Within SCAN, SbAl4N2As3 in No. 119 (remark: doubtful: it includes the strain energy of another functional's geometry) is found to have a formation energy per atom of -0.46 eV/atom.
Within PBE0, Sn2Ge2SeSTe2 in Pm is found to have a theoretical min. direct gap of 1.189 eV.
Within DFT (LDA), Ti8Fe3Ag in No. 123 is found to have a cell volume per atom of 13.9 Å^3/atom.
Sc2Al2B3N7 in No. 44 (on the lattice of Ga2Al2B3N7) was studied in r2SCAN+rVV10, where its m_e* equals 0.49 mₑ.
Hg2Mg3S4Se in No. 160 was studied in SCAN, where its theoretical bandgap energy equals 0.80 eV.
C22H24Se4 in No. 2 (on the lattice of C22H24S4) was studied in r2SCAN+D3(BJ), where its theoretical min. direct gap equals 1.495 eV.
Within DFT-HSE06, ScHOSe in No. 11 is found to have a theoretical bandgap energy of 2.34 eV.
Within DFT-r2SCAN, CuPbF6 in No. 147 is found to have a near-Fermi-level density of states (DOS, window half-width ≈ 0.4 eV) of 0.215 states/eV per atom, a spin polarization near the Fermi level of -10.87 % and a largest on-site spin moment of 0.954 Bohr magnetons.
Within PET-OMAD-S (machine-learned potential), Ge2S3Se in No. 6 (remark: doubtful: it includes the strain energy of another functional's geometry) is found to have a formation energy per atom of -0.26 eV/atom.
Within PBEsol+SOC, Lu2PN2 in No. 139 is found to have a near-Fermi-level density of states (DOS, window half-width ≈ 0.2 eV) of 0.386 states/eV per atom.
Ti3Ir2PdZnIn2 in No. 38 was studied in MACE-MPA-0 (machine-learned potential), where its formation energy per atom equals -0.52 eV/atom.
Within r2SCAN+SOC, NbPdSi in Pnma (+2.4% biaxial strain in the (010) plane, other dimensions held) is found to have a near-Fermi-level density of states (DOS, window half-width ≈ 0.4 eV) of 0.543 states/eV per atom.